formula	case	method	remark	result
amorphous SiO₂ with 4.1 OH/nm²	reaction O-H* + MoCp2H2 → O-MoH(C5H5)2* + H2 (MoCp2H2 = bis(cyclopentadienyl)dihydridomolybdenum), 1.45 nm² surface unit cell, gas-phase pressure of 10 Pa	transition-state theory on ωB97M-V//r²SCAN+rVV10	not checked against measurements; one patch of a glass that a learned potential made; the reference surface relaxed to a lower form; the slab has a lower form; the surface rearranged as it relaxed	log10(k_des/s⁻¹) of the gaseous product at 250 °C 12.4
gaseous GeH(NMe2)	name: (dimethylamido)hydridogermanium	CCSD(T)//ωB97X-D3(BJ)	not checked against measurements	first vertical ionization energy 8.70 eV; IP_ad 8.33 eV; AEA 0.23 eV; vertical detachment energy (VDE) of the anion 0.49 eV
rutile-phase TiO₂ with 6 substitutional Sn on the Ti sublattice per 8-formula-unit supercell	Cm (No. 8), one SQS, σij = 0, ideal rutile frame with a ≤ b	PBEsol on r²SCAN+rVV10 geometries	not checked against measurements	mean O Born charge Z* parallel to a -2.32 e; bb component of the Born effective charge tensor averaged over O sites -2.32 e; mean oxygen Born dynamical charge along c -2.61 e
wurtzite-structure GaN with 33.3% of its cation sites occupied by Gd	(0001) monodomain film, in-plane biaxial strain 0%, a single quasi-random Ga₃₂Gd₁₆N₄₈ configuration	r²SCAN+rVV10	-	frozen-ion piezoelectric constant e33 -0.87 C/m²; internal-strain part of the piezoelectric stress constant e33 2.46 C/m²; clamped-ion elastic constant C33 335 GPa
a-InGaO (In:Ga = 1:2)	Ga atom (bonded to 5 O; 3.95 Å from the defect) at an O vacancy (charge 0; the missing O was bonded to 2 In and 2 Ga; nearest metals Ga at 1.5 Å, In at 1.9 Å, In at 2.3 Å, Ga at 2.5 Å and Ga at 3.4 Å)	r²SCAN	such values missed their lab check; a learned potential made the glass	gallium-71 quadrupolar coupling C_Q 14.1 MHz; EFG asymmetry parameter η 0.27
interstitially dissolved C at the 53° asymmetric (12 -10 -2 3)/(-4 -6 10 13) grain boundary of hcp Ru	site ranked 10 of 123 by stability with a machine-learned interatomic potential (1 = most stable), 0.77 solute atoms/nm²	PBEsol + Landauer transport	the same calculation in r2SCAN missed its lab check on pure metals' clean boundaries; it moved off that site as it relaxed	solute-induced increase in specific grain boundary resistance -0.005 fΩ m²; RA 0.783 fΩ m²; ⟨R⟩ from the (12 -10 -2 3) grain side 51.6 %; ⟨R⟩ from the (-4 -6 10 13) grain side 58.9 %; Landauer G/A 0.7060 ×10¹⁵ S/m²
organosilicate glass (SiCOH) with one methyl group to three Si (modelled as Si30C10O55H30)	one CO molecule, at one cell's bottleneck, in a ring of 12 Si and 12 O atoms, centred 1.68 Å from the nearest atom of the undisturbed glass, closest contact O to H 2.33 Å	transition-state theory on r²SCAN+rVV10	not checked against measurements; the glass is a bond-switching model; uncertain by an order of magnitude or more; a real film may be far more permeable	log10 of that cell's dilute-gas permeability in mol/(m s Pa) at 25 °C -21.0; log10 of that cell's dilute-gas permeability in mol/(m s Pa) at 200 °C -18.9; log10 of that cell's dilute-gas permeability in mol/(m s Pa) at 400 °C -17.7
the reaction CHOH* → COH* + H* on Al/Ni-terminated NiAl(110)	-	RPBE//rev-vdW-DF2	not checked against measurements	reaction energy with each species adsorbed separately -0.10 eV